Task: estimate the PET-MAD-S 1.6 (machine-learned potential) result for trigonal Ge₅Si₃ (P3m1) (uniaxial [11̄00] strain of +3.6%).
Answer: min. optical phonon freq. at Γ (imag. as negative) 53.82 cm^-1